Crystal & Space group & System & Functional & Calculated smallest direct gap [eV] \\
\hline
In$_{2}$Ga$_{3}$Al$_{3}$As$_{8}$ & P3m1 & P3m1 order with 20% unlike pairs & HSE12s & 1.225 \\